{"compound": "VMgO2", "space_group": "R-3m", "system": "elements: metals", "method": "DFT-r2SCAN", "ΔE for the lowest-energy site swap of two unlike atoms [eV]": 0.32}